1. oxygen vacancy near the interface between Al2O3 and In-terminated InP(001), 0.7 Å into the amorphous Al2O3 from interface 2, the lower cation-terminated (001) face of InP against Al2O3, at a site bonded to 2 Al + 1 In: HSE06 hybrid DFT (remark: one site in one model; a metastable level; this method missed its lab check) defect transition level (+1/0) above EV of InP 0.03 eV, (+1/0) charge transition level below the CBM of InP 1.30 eV, thermodynamic transition level ε(+1/0) relative to the valence band maximum of amorphous Al2O3 1.37 eV, EC − Et (+1/0, a-Al2O3) 4.07 eV